Calculated properties

trigonal Sc3Sb2Te (P-3m1) was studied in DFT (r2SCAN), where its magnetic moment equals 0.00 μ_B/atom.

tetragonal LaRuSiN (P4/nmm) was studied in DFT (r2SCAN), where its magnetic moment equals 0.00 μ_B/atom.

Within DFT-PBEsol, triclinic Sr16MoSi7O32 (P1) is found to have a magnetic moment of 0.00 μ_B/atom.

Within r2SCAN+rVV10, orthorhombic SrIrIn2 (Cmcm) is found to have a magnetic moment of 0.00 μ_B/atom.

orthorhombic La2Au (Pnma) was studied in DFT (r2SCAN), where its magnetic moment equals 0.00 μ_B/atom.

Within r2SCAN+rVV10, rhombohedral Ba2BiIrO6 (R-3) is found to have a magnetic moment of 0.00 μ_B/atom.

Within DFT (r2SCAN), Sr24FeIr7O48 (P-1) (remark: the magnetic order is undecided) is found to have a magnetic moment of 0.01 μ_B/atom.

Within r2SCAN+rVV10, trigonal Bi3AuSe2 (P-3m1) is found to have a magnetic moment of 0.00 μ_B/atom.

Within DFT (r2SCAN), pyrochlore bismuth ruthenium oxide is found to have a magnetic moment of 0.00 μ_B/atom.

Sr3Al3TaSi2O14 (P321) was studied in DFT (r2SCAN), where its magnetic moment equals 0.00 μ_B/atom.

triclinic Zn7Mo6O24 (P-1) was studied in r2SCANh, where its magnetic moment equals 0.00 μ_B/atom.

Within r2SCAN+rVV10, InTaS2 (P-6m2) is found to have a magnetic moment of 0.00 μ_B/atom.

tetragonal Sc2GeSe (I4_1/amd) was studied in DFT (r2SCAN), where its magnetic moment equals 0.00 μ_B/atom.

tetragonal VPd6Cd (P4/mmm) was studied in DFT (r2SCAN), where its magnetic moment equals 0.00 μ_B/atom.

monoclinic K8Li8Pb7TaF48 (C2) was studied in PBE0 (remark: the magnetic order is undecided), where its magnetic moment equals 0.01 μ_B/atom.

cubic Mg2Pd21P6 (Fm-3m) was studied in DFT (r2SCAN), where its magnetic moment equals 0.00 μ_B/atom.

Ba7CaTi20O36 (P1) was studied in r2SCAN+U, where its magnetic moment equals 0.06 μ_B/atom.

Ag16Hg8PtGe7O32 (P1) was studied in DFT (r2SCAN), where its magnetic moment equals 0.00 μ_B/atom.

tetragonal Zn2SnS4 (I-4) was studied in hybrid DFT (HSE06), where its magnetic moment equals 0.00 μ_B/atom.

Within r2SCANh, triclinic PbZn15Ta8N24 (P1) is found to have a magnetic moment of 0.00 μ_B/atom.

monoclinic Th5Rh2 (C2/c) was studied in DFT (r2SCAN), where its magnetic moment equals 0.00 μ_B/atom.

Within DFT (r2SCAN), trigonal NaPd2S3 (P-3m1) is found to have a magnetic moment of 0.00 μ_B/atom.

Lu4AsS3 (I4/mmm) was studied in r2SCAN+rVV10, where its magnetic moment equals 0.00 μ_B/atom.

Within DFT (r2SCAN), monoclinic SrYCl5 (C2/c) is found to have a magnetic moment of 0.00 μ_B/atom.